| Compound | Symmetry | Theory | Result |
|---|---|---|---|
| BeCdO2 | Pna2_1 | r2SCAN | mean force-constant self-term for Cd 159 N/m; mean force-constant self-term for Be 224 N/m; mean force-constant self-term for O 225 N/m |
| C4H8BNaO4 | C2/c | r2SCAN+rVV10 | mean force-constant self-term for Na 57 N/m; mean force-constant self-term for H 225 N/m; mean force-constant self-term for B 544 N/m; mean force-constant self-term for C 799 N/m; mean force-constant self-term for O 407 N/m |
| Al3ITe3 | Pnma | r2SCAN+rVV10 | mean force-constant self-term for Al 134 N/m; mean force-constant self-term for Te 111 N/m; mean force-constant self-term for I 65 N/m |
| Li3LaY2Se6 | C2/m | r2SCAN | mean force-constant self-term for Li 13 N/m; mean force-constant self-term for La 129 N/m; mean force-constant self-term for Y 121 N/m; mean force-constant self-term for Se 84 N/m |
| BaS3Se | Pnma | r2SCAN+rVV10 | mean force-constant self-term for Ba 55 N/m; mean force-constant self-term for Se 220 N/m; mean force-constant self-term for S 98 N/m |
| CaLa2Te4 | P2/m | r2SCAN+rVV10 | mean force-constant self-term for Ca 58 N/m; mean force-constant self-term for La 99 N/m; mean force-constant self-term for Te 69 N/m |
| BaBi4Mg5 | P-3m1 | r2SCAN+rVV10 | mean force-constant self-term for Ba 59 N/m; mean force-constant self-term for Mg 54 N/m; mean force-constant self-term for Bi 80 N/m |
| HgBeSe2 | I-42d | r2SCAN | mean force-constant self-term for Hg 71 N/m; mean force-constant self-term for Be 105 N/m; mean force-constant self-term for Se 134 N/m |
| Ni2Si(P2O7)2 | C2/c | r2SCAN+U | mean force-constant self-term for Ni 186 N/m; mean force-constant self-term for Si 790 N/m; mean force-constant self-term for P 1040 N/m; mean force-constant self-term for O 407 N/m |
| Cu2O5Sc2 | Pna2_1 | r2SCAN | mean force-constant self-term for Cu 213 N/m; mean force-constant self-term for Sc 218 N/m; mean force-constant self-term for O 189 N/m |
| CrS8V4 | P6_3/mmc | r2SCAN | mean force-constant self-term for Cr 172 N/m; mean force-constant self-term for V 261 N/m; mean force-constant self-term for S 178 N/m |
| F6FeSc | R-3 | r2SCAN+U | mean force-constant self-term for Fe 337 N/m; mean force-constant self-term for Sc 307 N/m; mean force-constant self-term for F 122 N/m |
| CaK2Se4Zr | P2/m | r2SCAN+rVV10 | mean force-constant self-term for K 39 N/m; mean force-constant self-term for Ca 91 N/m; mean force-constant self-term for Zr 123 N/m; mean force-constant self-term for Se 90 N/m |
| LiO5PV | Pnma | r2SCAN+U | mean force-constant self-term for Li 48 N/m; mean force-constant self-term for V 514 N/m; mean force-constant self-term for P 984 N/m; mean force-constant self-term for O 335 N/m |
| L12 Ir3Ti | - | r2SCAN | mean force-constant self-term for Ti 156 N/m; mean force-constant self-term for Ir 239 N/m |
| Ag2MgGeS4 | Pmn21 | r2SCAN | mean force-constant self-term for Ag 47 N/m; mean force-constant self-term for Mg 99 N/m; mean force-constant self-term for Ge 250 N/m; mean force-constant self-term for S 138 N/m |
| Ba(O2)F3 | P-1 | r2SCAN+rVV10 | mean force-constant self-term for Ba 120 N/m; mean force-constant self-term for O 476 N/m; mean force-constant self-term for F 56 N/m |
| EuHgSn | P6_3mc | r2SCAN | mean force-constant self-term for Eu 64 N/m; mean force-constant self-term for Hg 63 N/m; mean force-constant self-term for Sn 87 N/m |
| Bi6O8S | R-3 | r2SCAN | mean force-constant self-term for Bi 205 N/m; mean force-constant self-term for O 152 N/m; mean force-constant self-term for S 58 N/m |
| Br9Fr3V2 | P6_3/mmc | r2SCAN+U+rVV10 | mean force-constant self-term for Fr 27 N/m; mean force-constant self-term for V 159 N/m; mean force-constant self-term for Br 62 N/m |
| ZnGa2SeS3 | P1 | r2SCAN | mean force-constant self-term for Zn 104 N/m; mean force-constant self-term for Ga 179 N/m; mean force-constant self-term for Se 147 N/m; mean force-constant self-term for S 152 N/m |
| Rb2CoF4 | I4/mmm | r2SCAN+U | mean force-constant self-term for Rb 48 N/m; mean force-constant self-term for Co 204 N/m; mean force-constant self-term for F 75 N/m |
| NaInTe2 | I4/mcm | r2SCAN+rVV10 | mean force-constant self-term for Na 11 N/m; mean force-constant self-term for In 113 N/m; mean force-constant self-term for Te 79 N/m |
| AuRhS2 | R-3m | r2SCAN | mean force-constant self-term for Au 115 N/m; mean force-constant self-term for Rh 301 N/m; mean force-constant self-term for S 227 N/m |
| YPt2B2C | I4/mmm | r2SCAN | mean force-constant self-term for Y 78 N/m; mean force-constant self-term for Pt 247 N/m; mean force-constant self-term for B 221 N/m; mean force-constant self-term for C 367 N/m |
| Ga2MgS4 | R-3m | r2SCAN+rVV10 | mean force-constant self-term for Mg 108 N/m; mean force-constant self-term for Ga 182 N/m; mean force-constant self-term for S 146 N/m |
| MnGeO4 | Cmmm | r2SCAN+U | mean force-constant self-term for Mn 473 N/m; mean force-constant self-term for Ge 398 N/m; mean force-constant self-term for O 283 N/m |
| CoF4Ni | Cmmm | r2SCAN+U | mean force-constant self-term for Ni 230 N/m; mean force-constant self-term for Co 216 N/m; mean force-constant self-term for F 124 N/m |
| ScHf6N8 | Fm-3m | r2SCAN | mean force-constant self-term for Sc 313 N/m; mean force-constant self-term for Hf 258 N/m; mean force-constant self-term for N 215 N/m |
| AgBiSnS3 | P21/m | r2SCAN+rVV10 | mean force-constant self-term for Ag 55 N/m; mean force-constant self-term for Bi 100 N/m; mean force-constant self-term for Sn 44 N/m; mean force-constant self-term for S 73 N/m |
| matlockite-type BaFI | - | r2SCAN+rVV10 | mean force-constant self-term for Ba 83 N/m; mean force-constant self-term for I 45 N/m; mean force-constant self-term for F 52 N/m |
| BaTeS3 | Pnma | r2SCAN+rVV10 | mean force-constant self-term for Ba 47 N/m; mean force-constant self-term for Te 222 N/m; mean force-constant self-term for S 93 N/m |